crystal  space group  theory  remark  result
tantalum niobium carbide (TaNb2C3)  C2/m  DFT (r2SCAN)  -  unscreened intraband plasma energy 6.83 eV; minimum unscreened plasma energy over polarizations 6.51 eV; lowest volume plasmon energy E_p 18.24 eV; localised surface plasmon Q factor (−ε_1/ε_2) for 633 nm light 0.49; solar-weighted absorptance of an optically thick sample 35 %; T_vis of a 10 nm film 44 %
BaLaAu2  P4/mmm  DFT (r2SCAN)  -  heat of formation -0.81 eV atom⁻¹
lanthanum thorium protactinium nitride (La3ThPa2N6)  C2/m  DFT (r2SCAN)  -  interband ε_2 at 0.5 eV 66; interband ε_2 at 0.75 eV 36; interband ε_2 at 1 eV 19; interband ε_2 at 1.25 eV 13; interband ε_2 at 1.5 eV 9.7; interband ε_2 at 2 eV 6.3
magnesium nickel phosphide (Mg2Ni3P)  P63/mmc  DFT (r2SCAN)  -  G 85.8 GPa; E 214 GPa; ν 0.25; density ρ 5.61 g/cm³; bulk modulus (K) 141 GPa; A_U 0.13
lanthanum rhodium gallium germanide (La3RhGa3Ge2)  P-62m  DFT (r2SCAN)  -  La 5d electron count per atom (filled states) 2.2; lanthanum 5d band centre (filled states only, Fermi level at zero) -2.51 eV; La 4f electron count per atom (filled states) 0.2; lanthanum 4f band centre (filled states only, Fermi level at zero) -1.83 eV; Rh 4d electron count per atom (filled states) 8.2; rhodium 4d band centre (filled states only, Fermi level at zero) -2.64 eV
Sr2Ag5Al3 intermetallic  Ibam  DFT (r2SCAN)  -  CIELAB lightness L* 85; CIELAB red-green coordinate a* 0.00; CIE 1976 b* coordinate 3; CIELAB chroma 3
C6H9N3S  P-1  r2SCAN+rVV10  -  n-type DOS effective mass 4.6 mₑ; conduction band effective density of states N_c at 300 K 2.5e+20 per cm³; splitting between the lowest and second-lowest conduction bands 0.05 eV; valence-band density-of-states effective mass 20 mₑ; effective density of states for holes at T = 300 K 2.3e+21 per cm³; energy separation ΔE to the next valence band 0.00 eV
yttrium aluminum antimonide (Y5Al2Sb2)  Cmce  r2SCAN+rVV10  -  heat of formation -0.88 eV atom⁻¹
Ta3SeI7  P63mc  r2SCAN + SOC  -  VB spin splitting 0.00 meV; energy separation of the spin-split conduction bands 0.00 meV; conduction-band spin-splitting constant α 0.10 eV Å
InBr2Cl  Cm  r2SCAN+rVV10  -  effective mass of electrons 0.45 mₑ
La2GeNbN5  Cmc21  DFT (r2SCAN)  -  La 5d electron count per atom (filled states) 1.3; VBM-referenced center of mass of the occupied La 5d partial DOS -2.40 eV; La 4f electron count per atom (filled states) 0.2; VBM-referenced center of mass of the occupied La 4f partial DOS -1.53 eV; Ge 4s electron count per atom (filled states) 0.9; VBM-referenced center of mass of the occupied Ge 4s partial DOS -9.40 eV
MgCdSeS  P3m1  r2SCAN+rVV10 shifted to the HSE06 gap  -  refractive index n (λ → ∞) 2.18; high-frequency dielectric constant ε_∞ 4.76; n(589 nm) 2.29; Δn(λ → ∞) 0.026; Δn(589 nm) 0.029; constringence 12
lithium calcium hafnium fluoride (Li2CaHfF8)  I-4  DFT (r2SCAN)  -  minimum lithium–fluorine bond distance d_min 1.88 Å; minimum hafnium–fluorine bond distance d_min 2.08 Å; minimum calcium–fluorine bond distance d_min 2.30 Å
magnesium rhodium silicide (MgRhSi3)  Imm2  DFT (r2SCAN)  -  CIELAB lightness L* 80; CIELAB red-green coordinate a* 3; CIE 1976 b* coordinate 0.00; CIELAB chroma 3
hafnium zirconium antimonide (Hf2ZrSb)  Cmcm  DFT (r2SCAN)  metallic, and in good metals electrons carry most of the heat  Pugh's ductility index (B/G) 3.25; longitudinal speed of sound 3.89 km s⁻¹; v_t 1.81 km s⁻¹; average sound speed v_avg 2.04 km s⁻¹; Debye temperature θ_D 215 K; minimum lattice thermal conductivity κ_min 0.52 W m-1 K-1
potassium rhodium oxide (K5RhO4)  Pmmn  DFT (r2SCAN)  -  calculated min. direct gap 0.70 eV